Computed values

tetragonal Pb2CdSnTe4 (lead cadmium tin telluride) (space group I4/mmm) / r²SCAN / relative energy vs. the P4mm ordering with 29% heteroatomic pairs: 1.082 meV per atom